| Compound | Symmetry | Theory | Result |
|---|---|---|---|
| B2 TiCu | - | r2SCAN | ⟨V_Bader⟩(Ti) 11.2 Å3; ⟨V_Bader⟩(Cu) 17.6 Å3 |
| YPt2GeSi | P4/nmm, #129 | r2SCAN | E_form -1.05 eV/atom |